Computed values

MACE-MPA-0 (machine-learned potential) predicts that monoclinic Ge1 Si5 [#12] has a min. optical phonon freq. at Γ (imag. as negative) of 92.23 cm⁻¹.

HSE predicts that trigonal B1 Ga1 P2 [#156] has a min. optical phonon freq. at Γ (imag. as negative) of 73.24 cm⁻¹.

LDA predicts that rhombohedral Ca1 Ge2 Zn1 [#166] has an electronic density of states near the Fermi level (within about 0.2 eV) of 0.521 states/eV per atom.

PET-OMAD-S (machine-learned potential) gives orthorhombic Co4 Nb1 Ta4 W2 Zr1 [#38] (+1.5% biaxial strain in the (001) plane) an average volume per atom of 15 Å^3/atom.

MACE-MPA-0 (machine-learned potential) gives rhombohedral Al1 La2 O6 Ru1 [#148] an elastic stiffness constant C44 of 56.18 GPa, a Poisson's ratio (Hill) of 0.361, a polycrystalline longitudinal elastic wave velocity v_l of 5.948 km/s, a transverse elastic wave velocity in the polycrystal of 2.776 km/s and an elastic Debye temperature θ_D of 406.8 K.

GGA-PBEsol predicts that hexagonal C1 W1 Zr1 [#189] has a B_0 of 254 GPa.

r2SCAN+rVV10 gives monoclinic Cr2 I6 Pb1 [#12] an avg. NN distance at the Cr site (6 neighbors) of 2.894 Å.

SCAN gives monoclinic Bi1 Cs2 Sc1 Te4 [#10] a formation energy per atom of -1.0 eV/atom.